r2SCAN + T-matrix and Boltzmann transport predicts that interstitial aluminum (Al(i)) in cubic magnesium oxide in Fm-3m, No. 225 (charge +1, no free-carrier scattering, 1e20 defects/cm³) (remark: this method missed its lab check on dopants that give free carriers; the defect's scattering is probably a little low) has a reduction of the lattice thermal conductivity at 300 K of 44 % and an added thermal resistivity at 300 K of 15 m K/kW.
HSE06 predicts that Al on C's site next to Ge on C's site in C in Fd-3m (in its lowest form at each charge) (remark: the pair may not be bound) has a change in formation energy at a hydrostatic volume change of -1.5% (charge -1, Fermi level at the valence band top) of 923 meV, a change in formation energy at a hydrostatic volume change of +1.5% (charge -1, Fermi level at the valence band top) of -905 meV, a change in formation energy at -2% biaxial strain in the (001) plane in the most favourable orientation (charge -1, Fermi level at the valence band top) of 2019 meV, a change in formation energy at +2% biaxial strain in the (001) plane in the most favourable orientation (charge -1, Fermi level at the valence band top) of -2375 meV, a change in formation energy at -1% strain under uniaxial stress along [110] in the most favourable orientation (charge -1, Fermi level at the valence band top) of 438 meV and a change in formation energy at +1% strain under uniaxial stress along [110] in the most favourable orientation (charge -1, Fermi level at the valence band top) of -633 meV.